Calculated properties

Task: estimate the DFT (r2SCAN) result for C trapped at a vacancy of V in VSi2 (P6222) (C next to 4 Si and 1 V).
Answer: nearest C–Si separation 1.90 Å, nearest C–V separation 2.44 Å, distance from C to the nearest occupied ideal Si lattice site 1.60 Å and d(C–nearest vacant V site) 2.5 Å